First-principles data

HMe-amd adsorbed on Ir(111), HMe-amd: N,N'-dimethylacetamidine by rev-vdW-DF2 => minimum adsorbate–surface N–Ir distance 2.09 Å, minimum adsorbate–surface C–Ir distance 2.08 Å, d_max(C-N) within the adsorbate 1.54 Å, intra-adsorbate C–C bond length 1.52 Å